DFT results

We ran r2SCAN on N substituting for O (next to 1 Bi and 2 Ga) in GaBiO4 [Cmmm] (1 in 16) and found that its lattice constant a is 6.600 Å, its lattice constant b is 6.708 Å, its lattice constant c is 3.240 Å, its mean distance from the doped site to its 3 nearest neighbours is 2.084 Å and its change in volume per atom is 1.061 %.

When Ta5Se8 [C2/m] is calculated with r2SCAN, the lattice constant a is 12.18 Å, the lattice constant b is 7.326 Å and the lattice constant c is 8.580 Å.

We ran r2SCAN on the point defect Ru(Ir) in Fe2 Ir1 Ti1 [F-43m, cubic] (1 in 8) (remark: doubtful) and found that its lattice constant a is 5.980 Å, its mean distance from the doped site to its 8 nearest neighbours is 2.575 Å and its change in volume per atom is -0.248 %.

When Hf1 Ir2 Y1 [P4/mmm, tetragonal] is calculated with r2SCAN, the lattice constant a is 3.211 Å, the lattice constant c is 7.235 Å, the density is 14.51 g/cm³, the mean distance to the nearest neighbour is 2.842 Å and the shortest distance between two atoms is 2.777 Å.

We ran r2SCAN on the point defect W(Mo) (site 1 of 3) in Hf1 Mo1 N2 [P312, trigonal] (1 in 9) and found that its lattice constant a is 5.112 Å, its lattice constant c is 5.783 Å, its mean distance from the doped site to its 6 nearest neighbours is 2.210 Å and its change in volume per atom is 0.001 %.

We ran r2SCAN on Cd4 Mn1 S5 [I-4, tetragonal] and found that its lattice constant a is 9.197 Å and its lattice constant c is 5.818 Å.

When Ru substituting for Co (site 2 of 3) in Mn3Co4Pt [P-4m2] (1 in 16) is calculated with PBEsol (remark: doubtful), the lattice constant a is 3.588 Å, the lattice constant c is 7.098 Å, the mean distance from the doped site to its 12 nearest neighbours is 2.513 Å and the change in volume per atom is 0.931 %.

We ran r2SCAN on Sc3 Si1 [Pnma, orthorhombic] and found that its lattice constant a is 7.203 Å, its lattice constant b is 8.483 Å and its lattice constant c is 5.729 Å.

We ran r2SCAN on Hf1 Nb2 Sn1 [P21/m, monoclinic] and found that its lattice constant a is 4.293 Å, its lattice constant b is 3.698 Å, its lattice constant c is 10.40 Å, its density is 9.915 g/cm³, its mean distance to the nearest neighbour is 2.858 Å and its β of the conventional cell is 101.6 °.

When the point defect Sb(Si) (site 2 of 5) in ordered W0.6Mo0.4Si2 [I4/mmm, tetragonal] (10% Sb) is calculated with r2SCAN, the lattice constant a is 3.245 Å, the lattice constant c is 40.14 Å, the mean distance from the doped site to its 10 nearest neighbours is 2.852 Å and the change in volume per atom is 5.211 %.

When the point defect Zn(Al) (site 2 of 4) in Al4 Co2 Ni3 Ti1 [P4mm, tetragonal] (5% Zn) is calculated with r2SCAN, the lattice constant a is 2.835 Å, the lattice constant c is 14.79 Å, the mean distance from the doped site to its 8 nearest neighbours is 2.467 Å and the change in volume per atom is 0.329 %.

When the point defect Er(Sc) (13-fold site) in Fe4 Ge2 Sc3 Si2 [Immm, orthorhombic] (16.7% Er) is calculated with PBEsol (remark: not the ground state), the lattice constant a is 3.842 Å, the lattice constant b is 6.567 Å, the lattice constant c is 12.76 Å, the mean distance from the doped site to its 13 nearest neighbours is 2.896 Å and the change in volume per atom is 1.390 %.